DFT results

HSE06 on r2SCAN geometries gives a Zn atom (bonded to 4 O; 2.77 Å from the defect) at an O vacancy (charge +2; the missing O was bonded to 1 In and 2 Ga; nearest metals Ga at 2.4 Å, Zn at 2.7 Å, Ga at 2.7 Å, In at 2.8 Å and Zn at 2.8 Å) in amorphous phase of InGaZnO4 (3 K/ps quench) (remark: such values missed their lab check; a learned potential made the glass) a zinc-67 quadrupolar coupling C_Q of 24.6 MHz.